Simulation summary

With r2SCAN+rVV10, we obtain for the reaction MoCl5 → MoCl4* + Cl* at a full inhibitor layer of pentanenitrile (bound by BuCN → C5H8N* + ½ H2; 2.8 per nm²), less one molecule per cell, on pristine (100) surface of TiN (1.78 nm² of surface per supercell) (remark: an unconfirmed saddle; its electronic state is in doubt) a Bader charge of the reacting Ti atom at the transition state of 1.92 e, a Bader charge of the reacting Mo atom at the transition state of 1.37 e and a Bader charge of the reacting Cl atom at the transition state of -0.67 e. With r2SCAN+rVV10, we obtain for the reaction Hf(MeCp)2Me2 → C14H19Hf* + H* (by C-H scission; Hf(MeCp)2Me2 = dimethylbis(methylcyclopentadienyl)hafnium) on clean TiSi₂(001) with the C54 structure (1.57 nm² of surface per supercell) (remark: the slab has a lower form) a Bader charge of the reacting Ti atom at the transition state of 1.39 e, a Bader charge of the reacting Si atom at the transition state of -0.33 e, a Bader charge of the reacting C atom at the transition state of -0.43 e and a Bader charge of the reacting H atom at the transition state of -0.26 e.